DFT results

Q: What does MACE-MPA-0 (machine-learned potential) give for AuInS₂ (P4₂/m) (remark: without LO-TO splitting)?
A: The ω_max(Γ) is 307 1/cm.

Q: What does DFT-r2SCAN give for KRbCrH₅ (Pmmm) (remark: not the ground state)?
A: The V/N is 17.0 A^3/atom.